First-principles data

| Compound | Symmetry | Case | Functional | Result |
|---|---|---|---|---|
| rhombohedral Ba2BiTaO6 | - | - | r2SCAN+rVV10 | crystal density 8.09 g cm⁻³; energy relative to competing phases 6 meV/atom; crystal binding energy relative to isolated atoms 6.08 eV/atom |
| NaHgAs | Cmcm | - | r2SCAN+rVV10 | crystal density 6.42 g cm⁻³; crystal binding energy relative to isolated atoms 1.95 eV/atom |
| BaAgTeF | P4/nmm | - | r2SCAN+rVV10 | crystal density 6.65 g cm⁻³; energy relative to competing phases -57 meV/atom; crystal binding energy relative to isolated atoms 4.41 eV/atom |
| KAlF4 (potassium tetrafluoroaluminate) | Cm | ISPIN = 1 | r2SCAN | crystal density 2.86 g cm⁻³; crystal binding energy relative to isolated atoms 4.96 eV/atom |